First-principles data

[HSE06] (100)-oriented tetragonal MgPtIn4 surface (space group I4/mcm, no. 140), 6.9-Å-thick slab (remark: doubtful: it includes the strain energy of another functional's geometry): specific surface energy = 0.65 J m-2